First-principles data

Rh3Co3Al2 in Pm
functional: PBEsol
a: 5.048 Å
b-axis length: 3.948 Å
length of lattice vector c: 5.103 Å
D_calc: 9.053 g/cm^3
average nearest-neighbor distance: 2.445 Å
average nearest-neighbor distance around Rh (CN = 13): 2.658 Å

AgCu3Zn4 in P4/mmm
functional: r2SCAN
a: 3.883 Å
length of lattice vector c: 7.031 Å

Ti3Al7 in P-1, Ga_{Al} (site 3 of 4), substituted fraction x = 1/21
functional: r2SCAN
a: 3.889 Å
b-axis length: 5.637 Å
length of lattice vector c: 7.493 Å
avg. dopant–NN distance (12 neighbors): 2.812 Å
relative change in volume per atom: -0.167 %

SrPd4Ag in F-43m, Cd_{Ag}, x_Cd = 25%
functional: r2SCAN
a: 7.629 Å
avg. dopant–NN distance (16 neighbors): 3.194 Å
relative change in volume per atom: 0.375 %